Task: estimate the DFT-HSE06 result for MnZrO3 in R3c (+1.5% biaxial strain in the (0001) plane).
Answer: total magnetic moment per atom 0.00 μ_B/atom